Relaxed structures from a DFT study of these cases:
- dicarbonyl(cyclopentadienyl)(ethyl)ruthenium adsorbed on a full inhibitor layer of butanethiol (bound by BuSH → C4H9S* + ½ H2; 5.6 per nm²) on bare TiN(100)
- the reaction [C4H9S]* + RuCpEt(CO)2 → [C4H9S]Ru(C5H5)Et(CO)* + CO (RuCpEt(CO)2 = dicarbonyl(cyclopentadienyl)(ethyl)ruthenium) at a full inhibitor layer of butanethiol (bound by BuSH → C4H9S* + ½ H2; 5.6 per nm²) on bare TiN(100)
- the reaction RuCpEt(CO)2 → Ru(C5H5)Et(CO)* + CO* (RuCpEt(CO)2 = dicarbonyl(cyclopentadienyl)(ethyl)ruthenium) at a full inhibitor layer of butanethiol (bound by BuSH → C4H9S* + ½ H2; 5.6 per nm²) on bare TiN(100)
- the reaction RuCpEt(CO)2 → Ru(C5H5)(CO)2* + Et* (RuCpEt(CO)2 = dicarbonyl(cyclopentadienyl)(ethyl)ruthenium) at a full inhibitor layer of butanethiol (bound by BuSH → C4H9S* + ½ H2; 5.6 per nm²) on bare TiN(100)
- dicarbonyl(cyclopentadienyl)(ethyl)ruthenium adsorbed on a full inhibitor layer of butanethiol (bound by BuSH → C4H9S* + ½ H2; 5.6 per nm²), less one molecule per cell, on bare TiN(100)
- the reaction RuCpEt(CO)2 → Ru(C5H5)Et(CO)* + CO* (RuCpEt(CO)2 = dicarbonyl(cyclopentadienyl)(ethyl)ruthenium) at a full inhibitor layer of butanethiol (bound by BuSH → C4H9S* + ½ H2; 5.6 per nm²), less one molecule per cell, on bare TiN(100)
- the reaction [C4H9S]* + RuCpEt(CO)2 → [C4H9S]Ru(C5H5)Et(CO)* + CO (RuCpEt(CO)2 = dicarbonyl(cyclopentadienyl)(ethyl)ruthenium) at a full inhibitor layer of butanethiol (bound by BuSH → C4H9S* + ½ H2; 5.6 per nm²), less one molecule per cell, on bare TiN(100)
- the reaction RuCpEt(CO)2 → Ru(C5H5)(CO)2* + Et* (RuCpEt(CO)2 = dicarbonyl(cyclopentadienyl)(ethyl)ruthenium) at a full inhibitor layer of butanethiol (bound by BuSH → C4H9S* + ½ H2; 5.6 per nm²), less one molecule per cell, on bare TiN(100)

They can include metastable forms and reference structures, such as a clean host or a free molecule. Learned potentials proposed many of the starting structures, and made any amorphous part.

A slab (C49H100N80O2RuS10Ti80), relaxed in r2SCAN+rVV10 with the first 80 atoms held:
322
Lattice="13.3585 0 0 0 13.3585 0 0 0 32.5" pbc="T T F"
N 0 0 6
N 6.679 0 6
Ti 4.676 0.668 6
Ti 11.355 0.668 6
N 2.672 1.336 6
N 9.351 1.336 6
Ti 0.668 2.004 6
Ti 7.347 2.004 6
N 5.343 2.672 6
N 12.023 2.672 6
Ti 3.34 3.34 6
Ti 10.019 3.34 6
N 1.336 4.008 6
N 8.015 4.008 6
Ti 6.011 4.676 6
Ti 12.691 4.676 6
N 4.008 5.343 6
N 10.687 5.343 6
Ti 2.004 6.011 6
Ti 8.683 6.011 6
N 0 6.679 6
N 6.679 6.679 6
Ti 4.676 7.347 6
Ti 11.355 7.347 6
N 2.672 8.015 6
N 9.351 8.015 6
Ti 0.668 8.683 6
Ti 7.347 8.683 6
N 5.343 9.351 6
N 12.023 9.351 6
Ti 3.34 10.019 6
Ti 10.019 10.019 6
N 1.336 10.687 6
N 8.015 10.687 6
Ti 6.011 11.355 6
Ti 12.691 11.355 6
N 4.008 12.023 6
N 10.687 12.023 6
Ti 2.004 12.691 6
Ti 8.683 12.691 6
Ti 0 0 8.112
Ti 6.679 0 8.112
N 4.676 0.668 8.112
N 11.355 0.668 8.112
Ti 2.672 1.336 8.112
Ti 9.351 1.336 8.112
N 0.668 2.004 8.112
N 7.347 2.004 8.112
Ti 5.343 2.672 8.112
Ti 12.023 2.672 8.112
N 3.34 3.34 8.112
N 10.019 3.34 8.112
Ti 1.336 4.008 8.112
Ti 8.015 4.008 8.112
N 6.011 4.676 8.112
N 12.691 4.676 8.112
Ti 4.008 5.343 8.112
Ti 10.687 5.343 8.112
N 2.004 6.011 8.112
N 8.683 6.011 8.112
Ti 0 6.679 8.112
Ti 6.679 6.679 8.112
N 4.676 7.347 8.112
N 11.355 7.347 8.112
Ti 2.672 8.015 8.112
Ti 9.351 8.015 8.112
N 0.668 8.683 8.112
N 7.347 8.683 8.112
Ti 5.343 9.351 8.112
Ti 12.023 9.351 8.112
N 3.34 10.019 8.112
N 10.019 10.019 8.112
Ti 1.336 10.687 8.112
Ti 8.015 10.687 8.112
N 6.011 11.355 8.112
N 12.691 11.355 8.112
Ti 4.008 12.023 8.112
Ti 10.687 12.023 8.112
N 2.004 12.691 8.112
N 8.683 12.691 8.112
Ti 4.662 0.661 10.235
Ti 11.366 0.673 10.223
Ti 0.655 1.997 10.235
Ti 7.358 2.009 10.223
Ti 3.351 3.345 10.223
Ti 10.006 3.333 10.235
Ti 5.998 4.669 10.235
Ti 12.702 4.681 10.223
Ti 1.99 6.005 10.235
Ti 8.695 6.017 10.224
Ti 11.342 7.34 10.235
Ti 4.687 7.353 10.222
Ti 0.679 8.689 10.223
Ti 7.335 8.676 10.235
Ti 3.326 10.012 10.235
Ti 10.031 10.024 10.223
Ti 12.678 11.348 10.236
Ti 6.023 11.36 10.223
Ti 2.015 12.696 10.224
Ti 8.67 12.683 10.235
N 6.673 0.008 10.266
N 2.665 1.344 10.266
N 9.355 1.326 10.269
N 5.347 2.662 10.268
N 12.017 2.68 10.266
N 1.34 3.998 10.269
N 8.009 4.016 10.266
N 10.691 5.333 10.269
N 4.001 5.352 10.266
N 6.683 6.669 10.268
N 13.352 6.688 10.266
N 2.675 8.006 10.269
N 9.345 8.023 10.266
N 12.027 9.341 10.269
N 5.337 9.36 10.266
N 1.33 10.695 10.267
N 8.019 10.677 10.269
N 4.011 12.013 10.269
N 10.681 12.031 10.266
N 0.004 13.349 10.269
N 4.607 0.636 12.292
N 11.414 0.698 12.258
N 0.6 1.972 12.293
N 7.406 2.034 12.257
N 9.951 3.308 12.292
N 3.398 3.37 12.257
N 5.942 4.644 12.29
N 12.75 4.706 12.257
N 1.935 5.98 12.292
N 8.742 6.041 12.259
N 11.288 7.315 12.294
N 4.735 7.378 12.254
N 0.727 8.714 12.257
N 7.28 8.651 12.293
N 3.272 9.988 12.294
N 10.078 10.049 12.257
N 12.623 11.323 12.294
N 6.071 11.385 12.256
N 2.062 12.72 12.259
N 8.615 12.659 12.292
Ti 6.67 0.023 12.374
Ti 9.365 1.313 12.37
Ti 2.662 1.359 12.375
Ti 5.357 2.649 12.37
Ti 12.015 2.693 12.375
Ti 1.35 3.986 12.371
Ti 8.006 4.03 12.375
Ti 10.702 5.32 12.371
Ti 3.999 5.367 12.374
Ti 6.694 6.657 12.371
Ti 13.35 6.703 12.377
Ti 2.686 7.994 12.371
Ti 9.343 8.037 12.376
Ti 12.037 9.328 12.373
Ti 5.335 9.374 12.375
Ti 1.327 10.711 12.377
Ti 8.03 10.663 12.371
Ti 4.022 12 12.371
Ti 10.678 12.045 12.375
Ti 0.014 13.336 12.372
S 10.27 0.076 14.513
S 6.263 1.419 14.512
S 2.26 2.759 14.513
S 11.612 4.08 14.512
S 7.588 5.423 14.511
S 3.597 6.768 14.505
S 12.951 8.098 14.517
S 8.945 9.423 14.516
S 4.939 10.77 14.513
S 0.921 12.107 14.52
H 9.433 3.249 15.137
H 5.396 4.623 15.139
H 8.087 12.614 15.143
H 4.077 0.617 15.16
H 0.08 1.954 15.178
H 1.419 5.96 15.172
H 10.777 7.28 15.182
H 6.768 8.604 15.171
H 2.76 9.959 15.17
H 12.098 11.297 15.174
C 5.034 0.754 15.677
C 1.038 2.099 15.689
C 10.38 3.406 15.666
C 6.347 4.761 15.665
C 2.378 6.105 15.681
C 11.736 7.422 15.692
C 7.725 8.748 15.685
C 3.716 10.106 15.684
C 13.053 11.443 15.69
C 9.037 12.76 15.668
H 1.394 1.112 15.993
H 10.741 2.424 15.979
H 6.695 3.77 15.966
H 2.737 5.118 15.982
H 12.097 6.433 15.983
H 8.085 7.76 15.981
H 4.074 9.119 15.988
H 0.051 10.457 15.995
H 9.394 11.773 15.97
H 5.385 13.121 15.973
H 8.444 1.269 16.542
H 9.789 5.286 16.513
H 5.743 6.624 16.542
H 4.453 2.622 16.558
H 0.458 3.974 16.557
H 1.8 7.978 16.552
H 11.151 9.282 16.589
H 7.141 10.614 16.567
H 3.133 11.979 16.554
H 12.473 13.319 16.555
C 8.859 0.312 16.873
C 4.875 1.666 16.884
C 0.884 3.022 16.888
C 10.188 4.328 16.859
C 6.18 5.675 16.869
C 2.228 7.026 16.882
C 11.579 8.326 16.906
C 7.563 9.658 16.893
C 3.553 11.024 16.886
C 12.888 12.364 16.89
H 9.843 0.526 17.308
H 5.866 1.884 17.299
H 1.877 3.244 17.297
H 11.164 4.537 17.314
H 7.169 5.909 17.278
H 3.223 7.249 17.286
H 12.57 8.543 17.322
H 8.553 9.874 17.313
H 4.543 11.242 17.305
H 0.518 12.579 17.314
H 8.289 3.511 17.455
H 6.971 12.861 17.514
H 3.007 0.841 17.558
H 12.379 2.202 17.586
H 4.327 4.828 17.56
H 0.368 6.206 17.588
H 9.714 7.488 17.573
H 5.693 8.83 17.558
H 1.682 10.201 17.551
H 11.011 11.546 17.552
C 9.26 3.734 17.912
C 7.963 13.055 17.94
C 4 1.053 17.971
C 0.018 2.419 17.989
C 5.321 5.053 17.964
C 1.368 6.423 17.985
C 10.707 7.698 17.989
C 6.684 9.043 17.976
C 2.673 10.415 17.97
C 11.999 11.763 17.974
H 9.663 2.77 18.243
H 8.363 12.077 18.226
H 4.418 0.084 18.263
H 0.439 1.453 18.287
H 5.754 4.089 18.252
H 1.79 5.456 18.28
H 11.129 6.727 18.271
H 7.102 8.074 18.27
H 3.089 9.447 18.267
H 12.412 10.798 18.286
H 8.668 5.618 18.821
H 11.437 0.28 18.912
H 7.439 1.555 18.941
H 4.756 6.907 18.948
H 2.103 12.273 18.943
H 3.437 2.91 18.952
H 12.799 4.281 18.958
H 0.821 8.289 18.951
H 10.148 9.543 18.993
H 6.112 10.897 18.956
C 9.071 4.646 19.115
C 7.831 0.564 19.184
C 3.866 1.937 19.203
C 13.255 3.321 19.21
C 5.188 5.935 19.199
C 1.252 7.319 19.21
C 10.572 8.564 19.233
C 6.543 9.925 19.209
C 2.53 11.301 19.2
C 11.85 12.666 19.192
H 0.878 3.531 19.643
H 10.022 4.828 19.62
H 8.805 0.701 19.661
H 4.841 2.119 19.662
H 6.162 6.118 19.66
H 2.236 7.506 19.65
H 11.547 8.731 19.7
H 7.516 10.108 19.673
H 3.502 11.483 19.666
H 12.818 12.846 19.668
H 8.388 4.211 19.848
H 7.164 0.107 19.92
H 1.883 10.837 19.948
H 11.187 12.222 19.939
H 3.224 1.472 19.956
H 12.644 2.86 19.99
H 4.546 5.47 19.95
H 0.622 6.865 19.976
H 9.926 8.091 19.976
H 5.901 9.458 19.959
H 10.607 2.021 20.701
O 12.128 5.807 21.357
C 10.329 2.07 21.743
H 8.12 2.303 21.655
C 11.403 5.136 21.953
C 9.018 2.219 22.246
O 8.098 6.142 22.483
C 8.921 5.355 22.657
H 12.297 1.873 22.807
C 11.226 2 22.859
Ru 10.222 4.064 22.88
C 9.089 2.243 23.677
C 10.452 2.091 24.041
H 12.969 5.298 24.266
H 8.254 2.326 24.354
H 10.635 6.139 24.602
C 10.846 5.072 24.676
H 10.836 2.089 25.049
C 12.31 4.856 25.016
H 12.571 3.798 25.089
H 10.197 4.671 25.459
H 12.559 5.318 25.979

A slab (C49H100N80O2RuS10Ti80), relaxed in r2SCAN+rVV10 with the first 80 atoms held:
322
Lattice="13.3585 0 0 0 13.3585 0 0 0 32.5" pbc="T T F"
N 0 0 6
N 6.679 0 6
Ti 4.676 0.668 6
Ti 11.355 0.668 6
N 2.672 1.336 6
N 9.351 1.336 6
Ti 0.668 2.004 6
Ti 7.347 2.004 6
N 5.343 2.672 6
N 12.023 2.672 6
Ti 3.34 3.34 6
Ti 10.019 3.34 6
N 1.336 4.008 6
N 8.015 4.008 6
Ti 6.011 4.676 6
Ti 12.691 4.676 6
N 4.008 5.343 6
N 10.687 5.343 6
Ti 2.004 6.011 6
Ti 8.683 6.011 6
N 0 6.679 6
N 6.679 6.679 6
Ti 4.676 7.347 6
Ti 11.355 7.347 6
N 2.672 8.015 6
N 9.351 8.015 6
Ti 0.668 8.683 6
Ti 7.347 8.683 6
N 5.343 9.351 6
N 12.023 9.351 6
Ti 3.34 10.019 6
Ti 10.019 10.019 6
N 1.336 10.687 6
N 8.015 10.687 6
Ti 6.011 11.355 6
Ti 12.691 11.355 6
N 4.008 12.023 6
N 10.687 12.023 6
Ti 2.004 12.691 6
Ti 8.683 12.691 6
Ti 0 0 8.112
Ti 6.679 0 8.112
N 4.676 0.668 8.112
N 11.355 0.668 8.112
Ti 2.672 1.336 8.112
Ti 9.351 1.336 8.112
N 0.668 2.004 8.112
N 7.347 2.004 8.112
Ti 5.343 2.672 8.112
Ti 12.023 2.672 8.112
N 3.34 3.34 8.112
N 10.019 3.34 8.112
Ti 1.336 4.008 8.112
Ti 8.015 4.008 8.112
N 6.011 4.676 8.112
N 12.691 4.676 8.112
Ti 4.008 5.343 8.112
Ti 10.687 5.343 8.112
N 2.004 6.011 8.112
N 8.683 6.011 8.112
Ti 0 6.679 8.112
Ti 6.679 6.679 8.112
N 4.676 7.347 8.112
N 11.355 7.347 8.112
Ti 2.672 8.015 8.112
Ti 9.351 8.015 8.112
N 0.668 8.683 8.112
N 7.347 8.683 8.112
Ti 5.343 9.351 8.112
Ti 12.023 9.351 8.112
N 3.34 10.019 8.112
N 10.019 10.019 8.112
Ti 1.336 10.687 8.112
Ti 8.015 10.687 8.112
N 6.011 11.355 8.112
N 12.691 11.355 8.112
Ti 4.008 12.023 8.112
Ti 10.687 12.023 8.112
N 2.004 12.691 8.112
N 8.683 12.691 8.112
Ti 4.662 0.66 10.235
Ti 11.366 0.673 10.223
Ti 0.654 1.996 10.235
Ti 7.359 2.009 10.223
Ti 3.351 3.345 10.223
Ti 10.006 3.332 10.235
Ti 5.998 4.669 10.235
Ti 12.702 4.681 10.224
Ti 1.99 6.004 10.235
Ti 8.695 6.017 10.223
Ti 11.342 7.34 10.235
Ti 4.687 7.353 10.223
Ti 0.679 8.688 10.224
Ti 7.334 8.676 10.235
Ti 3.326 10.012 10.235
Ti 10.03 10.024 10.224
Ti 12.677 11.347 10.235
Ti 6.023 11.36 10.224
Ti 2.015 12.696 10.223
Ti 8.67 12.683 10.235
N 6.673 0.008 10.266
N 2.666 1.344 10.266
N 9.355 1.325 10.269
N 5.347 2.661 10.269
N 12.016 2.68 10.267
N 1.34 3.997 10.269
N 8.009 4.016 10.266
N 10.691 5.333 10.269
N 4.001 5.352 10.266
N 6.683 6.669 10.269
N 13.352 6.688 10.267
N 2.675 8.005 10.269
N 9.345 8.024 10.266
N 12.027 9.341 10.27
N 5.337 9.359 10.267
N 1.33 10.695 10.266
N 8.019 10.677 10.27
N 4.012 12.012 10.269
N 10.681 12.031 10.266
N 0.004 13.348 10.269
N 4.608 0.636 12.293
N 11.413 0.698 12.258
N 0.6 1.972 12.293
N 7.406 2.034 12.257
N 9.95 3.307 12.29
N 3.399 3.37 12.255
N 5.943 4.643 12.291
N 12.75 4.705 12.26
N 1.936 5.979 12.293
N 8.742 6.042 12.257
N 11.287 7.315 12.293
N 4.734 7.377 12.257
N 0.727 8.713 12.257
N 7.279 8.651 12.293
N 3.272 9.987 12.293
N 10.078 10.049 12.257
N 12.623 11.323 12.293
N 6.07 11.384 12.258
N 2.063 12.72 12.257
N 8.616 12.659 12.293
Ti 6.67 0.023 12.376
Ti 9.365 1.312 12.371
Ti 2.664 1.357 12.374
Ti 5.358 2.649 12.371
Ti 12.013 2.695 12.375
Ti 1.351 3.984 12.37
Ti 8.006 4.031 12.374
Ti 10.701 5.321 12.372
Ti 3.999 5.367 12.375
Ti 6.693 6.657 12.372
Ti 13.35 6.702 12.377
Ti 2.686 7.992 12.372
Ti 9.342 8.038 12.377
Ti 12.037 9.328 12.373
Ti 5.334 9.374 12.377
Ti 1.327 10.71 12.376
Ti 8.03 10.663 12.373
Ti 4.022 11.999 12.373
Ti 10.678 12.045 12.376
Ti 0.014 13.336 12.372
S 10.276 0.079 14.515
S 6.27 1.416 14.514
S 2.268 2.747 14.508
S 11.591 4.088 14.512
S 7.595 5.427 14.509
S 3.595 6.762 14.514
S 12.948 8.093 14.515
S 8.942 9.429 14.515
S 4.93 10.765 14.517
S 0.925 12.102 14.514
H 0.089 1.922 15.139
H 9.398 3.285 15.135
H 4.091 0.6 15.165
H 5.414 4.611 15.156
H 1.414 5.956 15.169
H 10.769 7.282 15.173
H 6.763 8.615 15.17
H 2.749 9.955 15.17
H 12.103 11.29 15.166
H 8.096 12.627 15.169
C 5.046 0.745 15.681
C 1.036 2.08 15.667
C 10.347 3.427 15.664
C 6.37 4.755 15.674
C 2.372 6.093 15.683
C 11.727 7.422 15.686
C 7.72 8.758 15.685
C 3.705 10.097 15.686
C 13.059 11.432 15.682
C 9.053 12.767 15.684
H 1.396 1.098 15.984
H 10.696 2.438 15.969
H 6.729 3.767 15.971
H 2.726 5.102 15.976
H 12.084 6.432 15.979
H 8.078 7.769 15.982
H 4.061 9.109 15.985
H 0.057 10.444 15.981
H 9.409 11.778 15.98
H 5.405 13.115 15.979
H 0.451 3.967 16.499
H 9.732 5.291 16.534
H 8.475 1.277 16.567
H 4.454 2.61 16.565
H 5.785 6.622 16.555
H 1.796 7.959 16.572
H 11.149 9.287 16.575
H 7.144 10.628 16.566
H 3.129 11.969 16.562
H 12.478 13.302 16.56
C 8.894 0.32 16.892
C 4.882 1.656 16.888
C 0.847 3.01 16.853
C 10.174 4.345 16.864
C 6.204 5.665 16.881
C 2.216 7 16.894
C 11.571 8.33 16.896
C 7.559 9.669 16.892
C 3.545 11.012 16.891
C 12.898 12.345 16.888
H 9.885 0.534 17.311
H 5.872 1.878 17.306
H 1.824 3.219 17.306
H 11.161 4.586 17.272
H 7.193 5.88 17.305
H 3.207 7.213 17.312
H 12.563 8.544 17.311
H 8.549 9.879 17.315
H 4.535 11.224 17.311
H 0.529 12.561 17.308
H 12.31 2.188 17.444
H 4.33 4.841 17.538
H 3.021 0.811 17.558
H 8.324 3.496 17.561
H 0.343 6.178 17.556
H 9.704 7.502 17.569
H 5.681 8.853 17.551
H 1.668 10.198 17.558
H 11.02 11.537 17.559
H 7.021 12.859 17.56
C 13.274 2.428 17.908
C 4.012 1.032 17.972
C 9.319 3.723 17.962
C 5.32 5.051 17.96
C 1.335 6.385 17.976
C 10.698 7.712 17.982
C 6.673 9.058 17.971
C 2.661 10.406 17.976
C 12.016 11.734 17.971
C 8.014 13.066 17.975
H 4.438 0.065 18.261
H 0.322 1.472 18.26
H 9.753 2.76 18.251
H 5.734 4.081 18.254
H 1.748 5.412 18.265
H 11.115 6.743 18.272
H 7.083 8.085 18.264
H 3.071 9.435 18.273
H 12.422 10.758 18.257
H 8.427 12.094 18.266
H 12.655 4.326 18.768
H 8.753 5.578 18.945
H 4.768 6.913 18.937
H 2.107 12.27 18.949
H 11.492 0.237 18.965
H 7.458 1.565 18.959
H 3.395 2.865 18.973
H 0.792 8.245 18.96
H 10.14 9.567 18.971
H 6.12 10.917 18.952
C 13.056 3.362 19.088
C 7.881 0.589 19.21
C 3.866 1.907 19.21
C 9.188 4.608 19.196
C 5.177 5.932 19.193
C 1.196 7.261 19.213
C 10.566 8.591 19.219
C 6.537 9.939 19.206
C 2.525 11.293 19.206
C 11.899 12.611 19.211
H 0.634 3.565 19.616
H 8.857 0.766 19.671
H 4.84 2.123 19.658
H 10.163 4.795 19.653
H 6.146 6.096 19.673
H 2.167 7.419 19.692
H 11.542 8.765 19.68
H 7.509 10.109 19.675
H 3.499 11.467 19.673
H 12.878 12.764 19.673
H 12.353 2.939 19.809
H 4.512 5.476 19.929
H 0.53 6.805 19.949
H 7.236 0.127 19.96
H 3.256 1.41 19.969
H 8.551 4.142 19.951
H 9.924 8.124 19.969
H 5.882 9.48 19.95
H 1.873 10.837 19.955
H 11.247 12.154 19.96
H 0.966 1.527 20.731
H 1.993 4.968 21.29
H 2.878 3.462 21.501
H 11.817 1.128 21.641
O 12.278 5.209 21.673
C 0.688 1.329 21.754
C 2.627 4.409 21.984
H 3.561 4.974 22.094
C 12.716 1.11 22.238
C 12.765 4.353 22.273
H 2.644 1.329 22.82
C 1.573 1.199 22.854
Ru 0.186 2.994 23.252
C 1.957 4.217 23.333
C 12.789 0.861 23.626
H 1.725 5.187 23.773
C 0.809 0.926 24.016
H 2.623 3.702 24.03
H 11.956 0.66 24.281
C 12.995 3.823 24.809
H 1.196 0.768 25.01
O 12.643 4.316 25.788
